DFT results

compound & space group & system & method & remark & result \\
\hline
Na3VO4 & P-421c & ion: Na, by: vacancy & the learned potential PET-MAD (on structures that it relaxed and DFT didn't) & - & migration barrier for Na by vacancies, by a learned potential 0.15 eV; migration barrier for Na by vacancies in all three directions, by a learned potential 0.15 eV \\
Ge:Ga ([Ga] = 10^19.6 cm⁻³) grown at 750 °C & - & - & VASP (PBEsol) & an upper limit & log10 of the compensating charge per cm³ 12 \\
NaCuSe & P4/nmm & - & DFT (PBE) & - & formation energy -0.59 eV/atom \\
LaYTe3 & Fddd & - & r2SCAN+rVV10 & - & density 5.44 g/cm³; energy above competing phases 65 meV/atom; cohesive energy 4.94 eV/atom \\